As measured, Ge (Fd-3m) has a bulk modulus of 75 GPa (4-coordinated).
Task: estimate the GGA-PBEsol result for Ge.
Answer: compression modulus 67 GPa

Task: estimate the GGA-PBEsol result for ordered CdS₀.₅Se₀.₅ [Pmn2₁].
Answer: compression modulus 57 GPa

Q: What does PET-MAD-S 1.6 (machine-learned potential) give for NbV₅Sn₂ [P-4m2]?
A: The compression modulus is 152 GPa.

Task: estimate the r2SCAN+D3(BJ)-ATM result for CuAu-I Ga₀.₅Al₀.₅As.
Answer: compression modulus 76 GPa

Q: What does PET-MAD-S 1.6 (machine-learned potential) give for WC-type ZrS?
A: The compression modulus is 128 GPa.

Task: estimate the GGA-PBEsol result for La₂ScAlO₆ [Cm].
Answer: compression modulus 123 GPa

Task: estimate the EAM (force field) result for Ni₂PtFe₃ [C2/m].
Answer: compression modulus 169 GPa

Task: estimate the GGA-PBE result for YInScAlN₄ [Cm].
Answer: compression modulus 131 GPa

Q: What does SevenNet-l3i5 (machine-learned potential) give for MgCdZnO₃ [Cm]?
A: The compression modulus is 109 GPa.

Q: What does SevenNet-l3i5+D3(BJ) (machine-learned potential) give for In₂Ga₂STe₃ [P3m1]?
A: The compression modulus is 29 GPa.

Q: What does SevenNet-0 (machine-learned potential) give for Ta₃NbCr₂N₆ [P3]?
A: The compression modulus is 229 GPa.

Q: What does r2SCAN meta-GGA give for ordered Sn₀.₂₅Si₀.₂₅Ge₀.₅ [P-4m2]?
A: The compression modulus is 67 GPa.

Q: What does SevenNet-0 (machine-learned potential) give for VFeB2 [Amm2] (remark: doubtful: it relaxed to a cell whose proportions differ from the given one's by over 8%)?
A: The compression modulus is 246 GPa.

Q: What does DFT-LDA give for PdNiSi₂ [P2₁/m]?
A: The compression modulus is 188 GPa.

Q: What does GGA-PBE give for ordered Sc₀.₅In₀.₅N [R-3m]?
A: The compression modulus is 179 GPa.

Task: estimate the MACE-MPA-0 (machine-learned potential) result for Zr₃Ti₃V₂C₄N₄ [P2/m].
Answer: compression modulus 259 GPa

Task: estimate the PBE+D3(BJ) result for CdI2-type HfSe₂.
Answer: compression modulus 36 GPa

Task: estimate the r2SCAN meta-GGA result for YScCu₂ [P4/mmm].
Answer: compression modulus 83 GPa

Q: What does PET-OMat-S (machine-learned potential) give for TiTaAl₄ [P2/m]?
A: The compression modulus is 120 GPa.

Q: What does PET-OMAD-S (machine-learned potential) give for TiMoAl₆ [C2/m]?
A: The compression modulus is 122 GPa.

Q: What does SevenNet-0 (machine-learned potential) give for Al₅Cu₂Ni₃ [C2/m]?
A: The compression modulus is 124 GPa.

Q: What does SevenNet-l3i5 (machine-learned potential) give for HfZr₂Ti₃H₆ [Pm]?
A: The compression modulus is 125 GPa.

Task: estimate the PET-OMAD-S (machine-learned potential) result for Ba₂MoWO₈ [I-4].
Answer: compression modulus 60 GPa

Q: What does DFT-LDA give for RbKSn₂O₃ [R-3m]?
A: The compression modulus is 37 GPa.

Experimentally, CdTe (F-43m) has a bulk modulus of 42 GPa (cubic ZnS type, mean cation polyhedral modulus, equals crystal's by symmetry).
Q: What does DFT-LDA give for zinc-blende CdTe [F-43m]?
A: The compression modulus is 46 GPa.

Task: estimate the PET-OMat-S (machine-learned potential) result for Mg₅CdTe₅Se [P31m].
Answer: compression modulus 36 GPa

Task: estimate the PET-OMAD-S (machine-learned potential) result for Sn2Ge3SeTe4 [Cm].
Answer: compression modulus 37 GPa

Measurements on BaSnO3 (Pm-3m) find a bulk modulus of 146 GPa (cubic, ceramic).
Q: What does LAK give for cubic BaSnO3 [Pm-3m]?
A: The compression modulus is 157 GPa.

Q: What does PET-MAD-S 1.6 (machine-learned potential) give for HfScZr2Cu4Si8 [I4mm]?
A: The compression modulus is 120 GPa.

Task: estimate the PET-MAD-S 1.6 (machine-learned potential) result for Mg₃Cd₃S₃Te₂Se [P31m].
Answer: compression modulus 48 GPa

Q: What does GGA-PBEsol give for Cd₆Se₅S [P31m]?
A: The compression modulus is 53 GPa.

Task: estimate the GGA-PBEsol result for Al₃InAsSb₃ [R3m].
Answer: compression modulus 54 GPa